Computed values

Within transition-state theory on r2SCAN+rVV10, the reaction H* + H* → H2(g) (recombinative desorption) at two bonded surface atoms (In-H and As-H) on otherwise clean InAs(110) (1.57 nm² cell) (remark: this method missed its lab check on barriers) is found to have a base-10 logarithm of the barrier-crossing rate constant in s⁻¹ at 400 °C of 3.5, a base-10 logarithm of the barrier-crossing rate constant in s⁻¹ at 550 °C of 5.3 and a base-10 logarithm of the barrier-crossing rate constant in s⁻¹ at 700 °C of 6.5.
Within transition-state theory on rev-vdW-DF2//r2SCAN+rVV10, the etch step (*O)SiF3 + HF(g) + NH3(g) → *OH + NH3(g) + SiF4(g) (HF breaking the last Si-O back bond, with NH3 as the proton's relay; once the site has reacted with 1 HF) on SiO2(0001) (α-quartz) with a surface hydroxyl density of 9.7 nm⁻² in the form of geminal silanols (1.44 nm² supercell) (remark: r2SCAN+rVV10 missed its lab check on barriers; a barrierless path may exist; a lower path may exist) is found to have a base-10 logarithm of the forward rate constant in s⁻¹ at 25 °C, with an intermediate as the initial state of -8.3, a base-10 logarithm of the forward rate constant in s⁻¹ at 250 °C, with an intermediate as the initial state of 1.3 and a base-10 logarithm of the forward rate constant in s⁻¹ at 600 °C, with an intermediate as the initial state of 6.5.